{"formula": "Ir-Pt compound Ir2Pt", "sg": "#71", "xc": "DFT (PBEsol)", "vt (polycrystal) [km/s]": 2.830, "Debye temperature from elastic constants [K]": 386.2}